Calculated properties

| compound | space group | system | method | largest spin moment on one atom [μB] |
|---|---|---|---|---|
| Nb2TiVS8 | Cm | +1% biaxial strain in the (001) plane | HSE06 hybrid DFT | 1.563 |